At the optB88-vdW//rev-vdW-DF2 level, the reaction MoO2Cl2* → MoOCl2* + O* on Mo(110) precovered with 6.2 O per nm² (1.12 nm² cell) (remark: the same calculation in rev-vdW-DF2 missed its lab check on clean surfaces' barriers; the layer rearranges into a higher form than its reference, and a lower one may exist; an adsorbed state may be short-lived) shows a reverse activation barrier from the separately adsorbed products of 0.55 eV.